InGaZnO4 in the amorphous phase, Ga atom (bonded to 4 O; 2.97 Å from the defect) at interstitial H (charge +1; as a hydroxyl; nearest metals Ga at 2.4 Å, Zn at 2.5 Å, Zn at 2.7 Å, Zn at 2.8 Å and Ga at 3.0 Å); LAK on r2SCAN geometries (remark: such values missed their lab check; a learned potential made the glass); C_Q (e²qQ/h) of ⁷¹Ga: 13.9 MHz